We ran HSE06 on the silicon–vacancy complex (SiGa–VGa) in ZB GaAs (charge -1, spin 1/2, about C1 symmetry, nucleus: As with 4 Ga at 2.45 to 2.48 Å, 4.08 Å from the atom with the most spin) (remark: the isotropic part lacks core polarization; in a test radical the isotropic part was over 25% off the all-electron value) and found that its A_iso(⁷⁵As) is 19.1 MHz and its ⁷⁵As anisotropic hyperfine constant b (A∥ = a + 2b) is 16.9 MHz.